Formula  Space group  System  Theory  Remark  Result
gaseous Li(OAc)  -  name: (acetato)lithium  ωB97X-D3(BJ)  -  zero-point energy 1.425 eV; lowest harmonic wavenumber 69 cm-1; highest harmonic wavenumber 3186 cm-1
amorphous InGaZnO4  -  O atom (bonded to 1 In, 1 Ga and 1 Zn at 1.82 to 2.17 Å), defect-free, quenched sample 3  r2SCAN  such values missed their lab check; a learned potential made the glass  quadrupole coupling C_Q of ¹⁷O 4.54 MHz; field-gradient asymmetry η 0.68
a 6-atom Cu cluster on 4H-SiC(0001), with one H on each top Si atom  -  unreacted with the surface  rev-vdW-DF2  the same calculation in r2SCAN+rVV10 missed its lab check; rests on an intact structure that is metastable against reacting with the surface  energy of the heaped or upright form less the flat-lying form -0.62 eV
amorphous Al2O3 surface bearing 7.2 OH groups per nm²  -  reaction O-H* + HfCp2Me2 → O-Hf(C5H5)2Me* + CH4 (HfCp2Me2 = bis(cyclopentadienyl)dimethylhafnium), A = 1.11 nm² per cell  r²SCAN+rVV10  not checked against measurements; one patch of a glass that a learned potential made; the slab has a lower form  reaction energy (from the separated reactants to the adsorbed products) -2.78 eV; reaction energy (from the separated reactants to the separated products) -2.55 eV; desorption energy of the gaseous product 0.22 eV
zero-bias MIM junction of FE Hf0.5Zr0.5O2(001) (Pca2_1) with Mo(110) on both sides  -  8 cation planes thick, ordered alloy, bcc Mo strained to fit the film, abrupt single-domain model, polarization counted from cubic fluorite, with 1 O added for each outermost cation at its top interface  PBEsol with a finer k-mesh on r²SCAN+rVV10 geometries  not checked against measurements  energy difference between the polarities (polarized up minus down) -0.32 J/m²
gas-phase dissociative ionization e⁻ + MeSO3H → CH2SO2OH + H⁺ + 2 e⁻  -  parent molecule: methanesulfonic acid  r²SCAN-D4//ωB97X-D3(BJ)  not checked against measurements  thermochemical threshold energy at 0 K 17.82 eV
gas-phase reaction PH2(NEt2) → PH3 + EtN=CHMe  -  -  ωB97M(2)//PBE0-D3(BJ)  not checked against measurements  reaction enthalpy at 298 K 56.2 kJ/mol
monoclinic HfO2  P21/c  Cu_i center, overall spin moment 0 μB when the defect charge is +1, 1 μB when it is 0  HSE06  one charge is never the lowest (negative U); the host also self-traps holes; such energies were too low in their lab check  vertical emission energy if radiative (hole capture at charge 0) 3.76 eV